Computed values

Mg3SnSe4 (space group I-42m) was studied in PBEsol, where its single-crystal elastic constant C44 equals -4.78 GPa.